Calculated properties

Crystal	System	Functional	Remark	Ga 2p3/2 core ionization energy (relative to the vacuum level of the surface with no adsorbate, calibrated using one experimental peak) [eV]
pristine GaN (10-10) facet	surface Ga atom (bonded to 3 N, and to F of the adsorbate; 0.1 Å below the adsorbate-free surface's top heavy atom; Ga-N 1.83 to 1.93 Å, Ga-adsorbate F 1.98 Å) beside intact adsorbed WF6, θ = 1.01 nm⁻²	PBEsol ΔSCF on r2SCAN+rVV10 geometries	its lab check passed, but had no case like this; partly dissociated, with a bond stretched by over 18%; its calibration, in a metal, may not carry over	1121.96